DFT results

With ωB97M-V//ωB97X-D3(BJ), we obtain for the gas-phase ion-pair formation e⁻ + YMe3 → YMe2⁺ + CH3⁻ + e⁻ (remark: not checked against measurements) a minimum energy thermochemically required for the reaction at 0 K of 8.51 eV.
With r2SCAN+rVV10, we obtain for the reaction AsH2* → AsH* + H* (decomposition of an adsorbed fragment; the group's H moves to a surface Si atom that is two bonds from its site, and its As atom bonds to a surface Si atom that is two bonds from its site) at the two atoms of one dimer (Si-AsH2 and Si-H) on otherwise clean Si(001)-2×1 (2.36 nm² cell) (remark: a bare dimer is flat rather than buckled in some state) a ZPE correction to Ea of -0.10 eV.
Calculations on interstitial Ti in TiSi2 (space group Cmcm) (in an open site, not as a dumbbell, lowest such form found) with PBEsol + dilute-defect thermodynamics with r2SCAN vibrations (remark: not checked against measurements) yield a log₁₀ of the thermal-equilibrium defect concentration per lattice site at 400 °C at exact stoichiometry of -39.2, a log₁₀ of the thermal-equilibrium defect concentration per lattice site at 400 °C for an 0.2 at.% Si excess of -44.6 and a log₁₀ of the thermal-equilibrium defect concentration per lattice site at 400 °C for an 0.2 at.% Ti excess of -30.7.
With r2SCAN molecular dynamics, we obtain for one impact of a neutral 35 eV Ar atom on fluorinated monoclinic HfO2(-111), with 18.3 F per nm² (incident along the normal, on a line that passes 1.14 Å from F 1.0 Å above the top and 1.30 Å from Hf 0.5 Å below the top, slab at 0 K, depths below the host's highest atom, negative above it) (remark: one trajectory, not a mean) a rise in potential energy 29 fs into the simulation of 14.44 eV, a rise in potential energy 39.8 fs into the simulation of 14.92 eV, a rise in potential energy 78.3 fs into the simulation of 19.77 eV, a rise in potential energy 107.6 fs into the simulation of 17.19 eV, a rise in potential energy 121.3 fs into the simulation of 15.65 eV and a rise in potential energy 148.2 fs into the simulation of 15.45 eV.
Calculations on one F atom replacing one O atom in amorphous In-Ga-Zn oxide (In:Ga:Zn atomic ratio 5:1:6) (at an O site originally bonded to Zn at 1.91 Å, Zn at 1.93 Å, Zn at 1.94 Å, Zn at 1.98 Å, Fermi level at the conduction band minimum, against ½F2 and ½O2) with r²SCAN (remark: a learned potential made the glass; not checked against measurements; one site in one model) yield a defect formation energy, q = +1 of -1.25 eV.
Calculations on randomly distributed N interstitials in AlRh (space group #221) (2.8 per 100 lattice sites) with PBEsol yield a root mean square deviation (RMSD) of atomic positions from the lattice sites of 0.10 angstrom, a largest principal strain against the perfect crystal at equal volume (in any cell, uncertain by up to 2 points) of 1.3 %, an average number of Al neighbors per interstitial atom of 2 and an average number of Rh neighbors per interstitial atom of 2.7.
Calculations on AlF3 on the (111) surface of molybdenum with RPBE//rev-vdW-DF2 (remark: the same calculation in rev-vdW-DF2 missed its lab check) yield an adsorption energy E_ads (negative = bound) of -2.52 eV and a formation energy E_f with respect to solid aluminum and gaseous HF and H2 of -6.03 eV.
With r2SCAN+rVV10, we obtain for a surface Zr atom (bonded to 6 O, and to O of the adsorbate; 1.5 Å below the adsorbate-free surface's top heavy atom) beside the adsorbed product of the step O-Zr(NEtMe)3* + H2O → O-Zr(NEtMe)2(OH)* + HNEtMe (earlier: Zr(NEtMe)4 binds at O-H and loses NEtMe as HNEtMe) on hydroxylated monoclinic ZrO2(-111), with 4.5 bridging OH per nm² (coverage 0.75 per nm²) (remark: the product may have lower forms) a Zr-O bond length (min) of 2.06 angstrom, a distance from Zr to its farthest bonded O neighbor of 2.29 angstrom and a distance from surface Zr to the bonded O atom of the adsorbate of 2.25 angstrom.
With r2SCAN-D4/SMD//B3LYP-D4 with no outer waters, we obtain for the formation of [Hg(NH3)6]²⁺ from [Hg(NH3)5]²⁺ and NH3 in water (remark: the same calculation in ωB97M-V/SMD missed its lab check; the method's mean absolute error on like measurements is 8.8 log units) a log K for binding at 25 °C of -1.8.
With r²SCAN, we obtain for Ta on B's site in cubic BAs (space group F-43m) (remark: the spin is unsure) an on-site magnetic moment of Ta in the -1 charge state, integrated over the PAW sphere of 0.23 Bohr magnetons.
Calculations on an O atom (neighbours In at 2.16 Å (which has 6 O), In at 2.18 Å (6 O), In at 2.19 Å (6 O); 3.76 Å from the defect) at an O vacancy (charge 0; the missing O was bonded to 2 Ga and 1 Zn; nearest metals Zn at 1.4 Å, Ga at 1.6 Å, Ga at 2.6 Å, Ga at 3.2 Å and Zn at 3.5 Å) in non-crystalline InGaZnO4 formed by cooling at 3 kelvin per picosecond (1 eV broadening, energy scale calibrated to ZnO's measured peak) with r2SCAN with a full core hole (remark: not checked against measurements; a learned potential made the glass) yield a cross section at the 1st of 2 maxima in the O K-edge NEXAFS spectrum of 1.12 Mb and a peak absorption cross section at the oxygen K edge (2nd peak out of 2) of 0.80 Mb.
With RPBE on r2SCAN geometries, we obtain for dissolved Pt in MoSi2 (space group I4/mmm) (rich limits set by the pure elements or spontaneous vacancies, ignoring other compounds) (remark: the same calculation in r2SCAN missed its lab check; may not be converged with the cell's size; this route is in doubt) a Mo-rich equilibrium activation enthalpy of diffusion via V_Mo, with its most stable site as the zero of energy of 9.64 eV, a Q (V_Si mechanism, equilibrium, Mo-rich, from the most stable site) of 2.04 eV, a Q (V_Mo mechanism, equilibrium, Si-rich, from the most stable site) of 7.69 eV and a Si-rich equilibrium activation enthalpy of diffusion via V_Si, with its most stable site as the zero of energy of 4.22 eV.
With PBE0-D3(BJ)//ωB97X-D3(BJ), we obtain for gaseous BH2Br (name: bromoborane) a vertical IP of 10.71 eV and an adiabatic IP of 10.63 eV.
With HSE06, we obtain for an O vacancy holding one H in amorphous In-Ga-Zn oxide (In:Ga:Zn = 1:2:1) (Fermi level at the conduction band minimum, against ½O2 and ½H2) (remark: a learned potential made the glass; not checked against measurements) a formation energy standard deviation among defect sites, charge +1 of 0.32 eV.
Calculations on the aqueous cleavage of the Si-O bond of Si(OH)3-OAs(OH)2 (a cluster model of arsenic-doped oxide) by F⁻ (3 further explicit waters, etchant at 1 mol/L, associative path) with PBE0-D3(BJ)/SMD//B3LYP-D4 (remark: this method missed its lab check; the change with temperature is unreliable) yield a log10 of the reaction rate per bond in 1/s from the Eyring equation at 80 °C with 1 M etchant of 4.5.
With rev-vdW-DF2 on r2SCAN+rVV10 geometries, we obtain for one He atom in amorphous organosilica (SiCOH) with a quarter of its siloxane linkages replaced by Si-CH2-Si (represented by Si32C16O48H32) (remark: not checked against measurements; the glass is a bond-switching model) a permeation energy barrier ΔE_perm (top of the easiest pathway through the glass, with the free gas as zero), median value for 5 cells of 0.23 eV and an overall diffusion barrier along the optimal minimum-energy path (MEP) through the glass, referenced to the lowest-energy site (5-cell median) of 0.27 eV.
With rev-vdW-DF2, we obtain for the breakup of surface-bound Al(CH3CH(CH3)O)I into AlI and CH3CH(CH3)O adsorbates on aluminum-terminated gamma-TiAl(110) an Al–O distance in the transition state, breaking bond of 2.94 angstrom, an imaginary frequency of the transition state (magnitude, rigid slab) of 62 1/cm, a net adsorbate charge at the transition state from Bader analysis of -1.65 e and a ZPE correction to the forward barrier of -0.02 eV.
With PBE0-D3(BJ), we obtain for the gas-phase reaction Al(CH3CH(CH2)CH3)2Cl → Al(CH3CH(CH2)CH3)(CH3)Cl + CH3CHCH2 a ν_imag of the transition state (magnitude) of 449 1/cm, a TS bond distance of the cleaving C–C bond of 2.144 angstrom, an Al–C distance in the transition state, breaking bond of 2.007 angstrom and an Al-C separation at the saddle point for the nascent bond of 2.115 angstrom.
Calculations on the Co–Re pair (neutral atoms, isolated) (lowest electronic state found) with scalar-relativistic r2SCAN yield a HOMO eigenvalue at an interatomic distance of 1.3 Å of -3.96 eV, a HOMO eigenvalue at an interatomic distance of 1.4 Å of -4.01 eV, a HOMO eigenvalue at an interatomic distance of 1.5 Å of -4.09 eV, a HOMO eigenvalue at an interatomic distance of 1.6 Å of -4.15 eV, a HOMO eigenvalue at an interatomic distance of 1.8 Å of -4.23 eV and a HOMO eigenvalue at an interatomic distance of 2 Å of -4.64 eV.
Calculations on P21/c Hf0.5Zr0.5O2 with 3.12% of the cations replaced by Ca, charge-balanced by O vacancies at 1.56% site concentration (clamped to the polar phase's (111) plane at +2% biaxial strain, in its own lowest orientation, one quasi-random Zr16Hf15CaO63 cell) with r2SCAN+rVV10 yield a mean net Bader charge of Ca of 1.57 e, a mean net Bader charge of Hf of 2.72 e, a mean net Bader charge of Zr of 2.67 e and a mean net Bader charge of O of -1.35 e.
Calculations on gaseous BCl3(OMe2) (name: trichloro(dimethyl ether)boron) with CCSD(T)//ωB97X-D3(BJ) (remark: not checked against measurements; not a one-electron transition, so may not be a spectrum's first strong band) yield a VDE (anion optimizes to a loose complex of fragments) of 5.94 eV.
With LAK on r2SCAN geometries, we obtain for a Zn atom (bonded to 4 O; 3.44 Å from the defect) at an O vacancy (charge +2; the missing O was bonded to 2 In and 2 Zn; nearest metals In at 2.0 Å, Zn at 2.3 Å, Zn at 2.3 Å, In at 3.0 Å and Zn at 3.4 Å) in amorphous In-Ga-Zn oxide (In:Ga:Zn = 3:1:1) (remark: such values missed their lab check; a learned potential made the glass; includes a lasting rearrangement of the glass) a ⁶⁷Zn quadrupole coupling constant (C_Q) of 15.9 MHz.
With r2SCAN+rVV10//rev-vdW-DF2, we obtain for the reaction cyclo[CCCH2CHCCCHCH]* → cyclo[CCCHCHCCCHCH]* + H* on Al/Ir-terminated IrAl(110) (remark: the same calculation in rev-vdW-DF2 missed its lab check) a transition-state energy relative to the adsorbed reactant of 1.09 eV.
Calculations on a defect pair of a H interstitial defect and a substitutional P impurity at the Si site (H_i–P_Si) in sinoite (Si2N2O) (charge +1, spin 1/2, about C1 symmetry, nucleus: N with 3 Si at 1.71 to 1.74 Å, 2.54 Å from the atom with the most spin) with DD-PBE0 on HSE06 geometries (remark: this charge is never the stable one) yield an isotropic part of the nitrogen-14 hyperfine tensor of 6.40 MHz, an axial part b of the ¹⁴N hyperfine interaction (A∥ = a_iso + 2b) of 1.96 MHz, a quadrupolar coupling constant CQ for nitrogen-14 of -2.29 MHz and a spin density integrated over the atom's Voronoi cell of 0.031 electrons.
Calculations on the band of the bend of NH bonded to three Ga (2 modes per cell) at the reacting site after the step H2O(g) → OH* + H* (at two bonded surface atoms (bare Ga and bare N)) on clean GaN(10-10) (1.3 nm² cell) with rev-vdW-DF2 (remark: not checked against measurements; the product may have lower forms) yield a surface-normal component of the infrared intensity per cell of 15 km/mol.
With r2SCAN on r2SCAN+rVV10 geometries, we obtain for a C atom (bonded to 3 H and Ga, and to Ni of the surface) of intact adsorbed GaMe3 on clean NiSi(010) surface (indexed in Pnma with b as the shortest axis) (coverage 0.89 per nm²) (remark: the thin slab distorts; the surface is metastable, as it has a lower form; at best metastable, as a reacted form is lower) an atoms-in-molecules (AIM) charge on C in the ground state of -0.34 e, a Bader charge on C in the core-hole state, including the charge of the hole of -1.19 e and a number of electrons gained by the adsorbate on core-hole formation from Bader analysis, which overestimates the charge transfer of 0.56.
Calculations on the reaction of water with Si(CH2SiH3)2(OH)–CH2SiH3 (model compound for SiC or SiCO) that cleaves the Si–C linkage in aqueous solution (3 further explicit waters, in pure water, direct path with no adduct) with ωB97M-V/SMD//B3LYP-D4 (remark: this method missed its lab check) yield a Gibbs free energy of the reactant complex relative to the separated reactants at 25 °C of 12.9 kJ/mol, a Gibbs energy of the transition state relative to the separated reactants (Si-O forms, Si-C breaks and H transfer, 25 °C) of 183.3 kJ/mol and a Gibbs free energy change from the separated reactants to the product complex at 25 °C of -73.9 kJ/mol.
Calculations on CF3COOH on the (0001) face of low-quartz SiO2 bearing 9.7 geminal silanol groups per nm² (coverage 0.70 per nm², intact) with ωB97M-V//r2SCAN+rVV10 (remark: the same calculation in r2SCAN+rVV10 missed its lab check) yield an adsorption energy (negative if bound) of -0.58 eV.
Calculations on a freestanding (100)-oriented rutile TiO2 (P42/mnm) film 6 cation layers thick (2×2 cell, with 3 × (O replaced by 2 F) on each face per 54 Å² cell) with one-shot HSE06 on r2SCAN+rVV10 orbitals and geometries (remark: not checked against measurements; one-shot gaps come out too wide in this compound; the k-mesh can miss a band edge) yield an EA (average of both surfaces) of 5.19 eV and a calculated electronic band gap (counting any surface states) of 4.19 eV.
With DD-r2SCAN, we obtain for a substitutional Hf impurity at the Al site (Hf_Al) in sapphire (Al2O3) (in its lowest form at each charge) (remark: not checked against measurements) an algebraically smallest eigenvalue of Pij, the elastic dipole tensor, in the +1 charge state with EF at the valence-band edge (positive if the crystal expands) of 16.2 eV, a second-largest principal value of the elastic dipole tensor Pij at q = +1 with the Fermi level at the valence band edge (positive sign for expansion) of 16.2 eV and a largest elastic dipole eigenvalue at charge +1, Fermi energy at the valence-band maximum (positive if the lattice expands) of 20.3 eV.
Calculations on the dissociative (e,2e) reaction of gas-phase AlBr2I leading to neutral AlBrI and the Br⁺ ion with r2SCAN-D4//ωB97X-D3(BJ) (remark: not checked against measurements) yield a minimum energy thermochemically required for the reaction at 0 K of 15.90 eV.
Calculations on solid Zn2(C6H12NS2)4 (C6H12NS2 has SMILES CCN(C(=S)[S-])C(C)C) (molecular crystal, space group P21/c, 2 formula units per primitive cell) with rev-vdW-DF2 yield a mean Zn-S bond length of 2.460 angstrom, a min. intermol. S-H dist. of 2.72 angstrom, a min. intermol. C-H dist. of 2.80 angstrom, a min. intermol. S-C dist. of 3.62 angstrom and a min. intermol. Zn-C dist. of 3.96 angstrom.